First-principles data

formula  case  method  remark  result
phosphorus-doped 2H-WSe₂ (P63/mmc) at a doping concentration of 2.0×10²¹ cm⁻³ (6.25% of Se sites)  layered bulk, neutral dopants in a periodic supercell, undoped r2SCAN+rVV10 lattice parameters, without SOC  TASK on r²SCAN+rVV10 geometries  the same calculation in HSE06 missed its lab check  optical (conductivity) effective mass of holes in the c direction (undoped host, RBA, same carrier density) 1.58 m0; hole optical effective mass perpendicular to c from the rigid bands of the pristine host at equal carrier density 0.708 m0
InGaZnO4 (R3m) with Ta on 25% of the Ga sites (3.1×10²¹ cm⁻³)  crystal with Ga and Zn in separate layers, periodic array of neutral dopants, at the undoped r2SCAN lattice, no spin-orbit coupling  r2SCAN  the same calculation in HSE06 missed its lab check; dopant states pin the Fermi level, so the carrier count is an estimate  conductivity effective mass along c (pristine host, rigid-band model, same electron density) 0.979 m0; conductivity effective mass perpendicular to c (pristine host, rigid-band model, same electron density) 0.595 m0
MoTe₂ (2H polytype, P63/mmc) containing 4.1×10²⁰ Nb atoms per cm³ on 3.12% of its Mo lattice sites  layered bulk, neutral dopants in a periodic supercell, undoped r2SCAN+rVV10 lattice parameters, without SOC  TASK on r²SCAN+rVV10 geometries  the same calculation in HSE06 missed its lab check  optical (conductivity) effective mass of holes in the c direction (undoped host, RBA, same carrier density) 1.79 m0; hole optical effective mass perpendicular to c from the rigid bands of the pristine host at equal carrier density 0.926 m0
B-doped 4H-SiC (P6₃mc, 1.3×10²¹ cm⁻³, 2.78% of Si sites substituted)  ordered neutral h-site dopants, 4 C neighbors, undoped-host lattice (r2SCAN), site sym. 3m, w/o SOC  TASK on r²SCAN geometries  the same calculation in HSE06 missed its lab check; another form is close in energy, and other methods may prefer it  optical (conductivity) effective mass of holes in the c direction (undoped host, RBA, same carrier density) 0.923 m0; hole optical effective mass perpendicular to c from the rigid bands of the pristine host at equal carrier density 1.07 m0
InGaZnO4 (R3m) with Ti on 25% of the In sites (3.1×10²¹ cm⁻³)  crystal with Ga and Zn in separate layers, periodic array of neutral dopants, at the undoped r2SCAN lattice, no spin-orbit coupling  TASK on r²SCAN geometries  the same calculation in HSE06 missed its lab check; dopant states pin the Fermi level, so the carrier count is an estimate  conductivity effective mass along c (pristine host, rigid-band model, same electron density) 0.325 m0; conductivity effective mass perpendicular to c (pristine host, rigid-band model, same electron density) 0.324 m0
In-doped ZnO (P63mc, 2.78% of Zn sites substituted, 1.2×10²¹ cm⁻³)  periodically doped with neutral impurities, r2SCAN cell parameters from before doping, excluding SOC  HSE06 on r²SCAN geometries  this method missed its lab check  conductivity effective mass along c (pristine host, rigid-band model, same electron density) 0.435 m0; conductivity effective mass perpendicular to c (pristine host, rigid-band model, same electron density) 0.453 m0
As-doped 4H-SiC (P6₃mc, 1.0×10²¹ cm⁻³, 2.08% of C sites substituted)  ordered neutral h-site dopants, 4 Si neighbors, undoped-host lattice (r2SCAN), site sym. 3m, w/o SOC  r2SCAN  the same calculation in HSE06 missed its lab check; another form is close in energy, and other methods may prefer it  conductivity effective mass along c (pristine host, rigid-band model, same electron density) 0.613 m0; conductivity effective mass perpendicular to c (pristine host, rigid-band model, same electron density) 0.374 m0
Si3Ge (P-4m2) with P on 6.25% of the Ge sites (7.5×10²⁰ cm⁻³)  ordered alloy, periodic array of neutral dopants, at the undoped r2SCAN lattice, no spin-orbit coupling  HSE06 on r²SCAN geometries  this method missed its lab check  conductivity effective mass along c (pristine host, rigid-band model, same electron density) 0.414 m0; conductivity effective mass perpendicular to c (pristine host, rigid-band model, same electron density) 0.443 m0
tantalum-doped 2H-MoS₂ (P63/mmc) at a doping concentration of 2.3×10²¹ cm⁻³ (12.5% of Mo sites)  layered bulk, neutral dopants in a periodic supercell, undoped r2SCAN+rVV10 lattice parameters, without SOC  LAK on r²SCAN+rVV10 geometries  the same calculation in HSE06 missed its lab check  optical (conductivity) effective mass of holes in the c direction (undoped host, RBA, same carrier density) 1.14 m0; hole optical effective mass perpendicular to c from the rigid bands of the pristine host at equal carrier density 0.899 m0
InGaZnO₄:W (R3m, 11.1% substitution on the Ga site, [W] = 1.4×10²¹ cm⁻³)  crystalline, separate Ga and Zn layers, periodic dopants (q = 0, site sym. m), undoped r2SCAN cell, w/o SOC  HSE06 on r²SCAN geometries  this method missed its lab check; another form is close in energy, and other methods may prefer it  conductivity effective mass along c (pristine host, rigid-band model, same electron density) 0.534 m0; conductivity effective mass perpendicular to c (pristine host, rigid-band model, same electron density) 0.424 m0
InGaZnO4 (R3m) with Ti on 11.1% of the Zn sites (1.4×10²¹ cm⁻³)  crystal with Ga and Zn in separate layers, periodic array of neutral dopants, at the undoped r2SCAN lattice, no spin-orbit coupling  HSE06 on r²SCAN geometries  this method missed its lab check  conductivity effective mass along c (pristine host, rigid-band model, same electron density) 0.534 m0; conductivity effective mass perpendicular to c (pristine host, rigid-band model, same electron density) 0.424 m0
InGaZnO4 (R3m) with Ge on 25% of the Zn sites (3.1×10²¹ cm⁻³)  crystal with Ga and Zn in separate layers, periodic array of neutral dopants, at the undoped r2SCAN lattice, no spin-orbit coupling  TASK on r²SCAN geometries  the same calculation in HSE06 missed its lab check  conductivity effective mass along c (pristine host, rigid-band model, same electron density) 1.10 m0; conductivity effective mass perpendicular to c (pristine host, rigid-band model, same electron density) 0.684 m0
Sb-doped Si₃Ge (P-4m2, 3.12% of Ge sites substituted, 3.8×10²⁰ cm⁻³)  ordered alloy supercell, periodic charge-neutral doping, pristine r2SCAN lattice constants, SOC not included  TASK on r²SCAN geometries  the same calculation in HSE06 missed its lab check  conductivity effective mass along c (pristine host, rigid-band model, same electron density) 0.345 m0; conductivity effective mass perpendicular to c (pristine host, rigid-band model, same electron density) 0.496 m0
Ge-substituted R3m InGaZnO₄ (In-site fraction 6.25%, dopant density 7.7×10²⁰ cm⁻³)  layered Ga/Zn ordering, periodically repeated neutral impurities, r2SCAN lattice of the pure host crystal, spin-orbit coupling not included  TASK on r²SCAN geometries  the same calculation in HSE06 missed its lab check  conductivity effective mass along c (pristine host, rigid-band model, same electron density) 0.414 m0; conductivity effective mass perpendicular to c (pristine host, rigid-band model, same electron density) 0.396 m0
MoSe₂ (2H polytype, P63/mmc) containing 6.7×10²⁰ Nb atoms per cm³ on 4.17% of its Mo lattice sites  layered bulk, neutral dopants in a periodic supercell, undoped r2SCAN+rVV10 lattice parameters, without SOC  LAK on r²SCAN+rVV10 geometries  the same calculation in HSE06 missed its lab check  optical (conductivity) effective mass of holes in the c direction (undoped host, RBA, same carrier density) 1.26 m0; hole optical effective mass perpendicular to c from the rigid bands of the pristine host at equal carrier density 0.896 m0
P-4m2 Si₃Ge doped with 1.5×10²¹ cm⁻³ Al (4.17% of the Si sites)  ordered alloy, periodic array of neutral dopants, site beside 2 Si and 2 Ge, at the undoped r2SCAN lattice, site symmetry mm2, no spin-orbit coupling  r2SCAN  the same calculation in HSE06 missed its lab check; another form is close in energy, and other methods may prefer it  optical (conductivity) effective mass of holes in the c direction (undoped host, RBA, same carrier density) 0.374 m0; hole optical effective mass perpendicular to c from the rigid bands of the pristine host at equal carrier density 0.373 m0